Hf3 Nb1 Rh6 Y2 [I4mm] by AM05 => N(E) within ~0.4 eV of E$_{F}$ 0.823 states/eV per atom
MgZn2Cl6 [C2/m] by r2SCAN+rVV10 => computed min. direct gap 5.180 eV
Ni1 Pt2 Si3 Ti3 [Cc] by SCAN+rVV10 (remark: doubtful: it includes the strain energy of another functional's geometry) => heat of formation -1.08 eV/atom
ferroelectric perovskite cadmium titanium oxide [Pna2$_{1}$], -2.25% biaxial strain in the (010) plane, other dimensions held by PBEsol => strain energy E$_{s}$ 15.04 meV atom⁻¹, mean biaxial stress (tension positive) -10.49 GPa
ordered Ga$_{0.25}$Al$_{0.75}$Sb$_{0.25}$P$_{0.25}$As$_{0.5}$ [Imm2], Imm2 order with 100% unlike pairs by GFN1-xTB (tight binding) => volume per atom 22.9 Å^3/atom
Ca2 Cu2 O2 S2 Zn1 [I4/mmm], +3% biaxial strain in the (100) plane by r2SCAN => average electron effective mass 0.24 m₀
MgTe [R-3m] by LDA => B$_{0}$ 25 GPa
ZnSnGePAs [P1], -1% biaxial strain in the (001) plane by PET-OMAD-S (machine-learned potential) => strain energy E$_{s}$ 1.568 meV atom⁻¹, mean biaxial stress (tension positive) -1.149 GPa
WNb2Ge2Si4 [C2/m], +3% uniaxial strain along [001] by LAK => computed electronic band gap 0.00 eV
Au2 Ba1 O2 [I4$_{1}$/amd] by WC => heat of formation -1.19 eV/atom
C$_{4}$H$_{4}$I$_{2}$ [P$\bar{1}$] by rVV10 => heat of formation 0.00 eV/atom
Mo1 S2 Se2 Te2 W2 [P3m1] by rev-vdW-DF2 => volume per atom 21.8 Å^3/atom